ReWBa<sub>2</sub>Rb<sub>3</sub>SiO<sub>12</sub> (No. 2) was studied in r²SCAN0, where its calculated E<sub>g</sub> (direct) equals 3.81 eV, its mass density equals 4.57 g cm⁻³ and its energy above the convex hull of competing phases equals 79 meV/atom.
Cd<sub>3</sub>MgSb<sub>2</sub>As<sub>6</sub> (No. 1) was studied in HSE06, where its calculated E<sub>g</sub> (direct) equals 1.03 eV.